First-principles data

Formula	Symmetry	Theory	Electronic permittivity, as AMSET was given it
Al2Te2Se	Cc, no. 9	perturbation theory (r²SCAN)	6.4
galenobismutite (PbBi2S4)	-	perturbation theory (r²SCAN)	13.2